* Si2Te3 (disilicon tritelluride) (R-3m): rev-vdW-DF2 volume 26 Å³ per atom
* BaCeAs2 (R-3m): r2SCAN+rVV10 volume 31 Å³ per atom